Simulation summary

## AlNbAs2I2, sheet
PBEsol results
remark: doubtful
conduction band minimum below the vacuum level: 5.22 eV

## cadmium iodide (CdI2), sheet, +1% biaxial strain in its plane
HSEsol results
conduction band minimum below the vacuum level: 3.59 eV

## GeSb2S4, sheet
PBEsol results
remark: doubtful
conduction band minimum below the vacuum level: 5.87 eV

## ordered In0.5Ga0.5Se, sheet
PBE+D3 results
remark: doubtful
conduction band minimum below the vacuum level: 4.53 eV

## zirconium platinum selenide (ZrPtSe4), sheet
PBE+SOC results
conduction band minimum below the vacuum level: 4.79 eV

## cadmium tin oxide (CdSn3O4), sheet, -1% uniaxial strain in its plane, at right angles to a shortest lattice vector
HSE06@PBE results
remark: doubtful
conduction band minimum below the vacuum level: 2.53 eV

## GeSb2Te4, sheet
HSE06 results
remark: doubtful
conduction band minimum below the vacuum level: 4.19 eV

## WMoS2Te2, sheet
PBEsol results
conduction band minimum below the vacuum level: 3.74 eV

## ordered GeS0.5Se0.5, sheet
LDA results
conduction band minimum below the vacuum level: 3.55 eV

## magnesium tin bromide (Mg2SnBr6), sheet, -1.5% biaxial strain in its plane
PBE results
conduction band minimum below the vacuum level: 3.42 eV

## CrOCl, sheet
PBEsol results
conduction band minimum below the vacuum level: 4.88 eV

## InSe, sheet, +1% biaxial strain in its plane
PBE results
conduction band minimum below the vacuum level: 4.66 eV

## gallium selenide (GaSe), sheet
LDA results
conduction band minimum below the vacuum level: 3.88 eV

## MoSSe, sheet
HSE03 results
conduction band minimum below the vacuum level: 3.93 eV

## BiTeCl, sheet, -0.8% uniaxial strain along a shortest lattice vector
PBE+D3 results
remark: doubtful
conduction band minimum below the vacuum level: 4.10 eV

## ordered SnSe0.5S0.5, sheet
LDA results
conduction band minimum below the vacuum level: 3.54 eV

## tin sulfide (SnS2), sheet, +4% uniaxial strain along a shortest lattice vector, other dimensions held
PBEsol results
conduction band minimum below the vacuum level: 5.48 eV

## YLuCl6, sheet
r2SCAN results
conduction band minimum below the vacuum level: 3.03 eV

## Si4Ge2As3P3, sheet
PBEsol results
remark: doubtful
conduction band minimum below the vacuum level: 3.92 eV

## ordered WS0.5Se1.5, sheet
SCAN results
remark: doubtful
conduction band minimum below the vacuum level: 3.91 eV

## tungsten selenide (WSe2), sheet
MS2 results
conduction band minimum below the vacuum level: 3.55 eV

## hafnium telluride (HfTe2), sheet
HSEsol results
conduction band minimum below the vacuum level: 4.76 eV

## HgGeTe2, sheet, +2.4% biaxial strain in its plane
LDA results
remark: doubtful
conduction band minimum below the vacuum level: 5.16 eV

## HfZrS4, sheet, -1.5% biaxial strain in its plane
r2SCAN results
conduction band minimum below the vacuum level: 5.25 eV

## aluminum indium gallium selenide (AlIn4GaSe6), sheet
PBEsol results
remark: doubtful
conduction band minimum below the vacuum level: 4.44 eV

## gallium sulfide (GaS), sheet
r2SCAN results
conduction band minimum below the vacuum level: 3.64 eV

## InSbTe3, sheet, +1% uniaxial strain along a shortest lattice vector
PBEsol results
remark: doubtful
conduction band minimum below the vacuum level: 4.48 eV

## Zr2P2ClBr, sheet
HSE06@PBE results
remark: doubtful
conduction band minimum below the vacuum level: 3.60 eV

## PdPtSe2S2, sheet, +0.75% uniaxial strain along a shortest lattice vector
HSE06@PBE results
conduction band minimum below the vacuum level: 3.88 eV

## tin sulfide (SnS), sheet
RPBE results
conduction band minimum below the vacuum level: 3.17 eV

## ordered ReSe1.5S0.5, sheet, -1.5% biaxial strain in its plane
PBE results
remark: doubtful
conduction band minimum below the vacuum level: 3.76 eV

## BiSb3Te6, sheet, +1% biaxial strain in its plane
HSEsol results
conduction band minimum below the vacuum level: 4.62 eV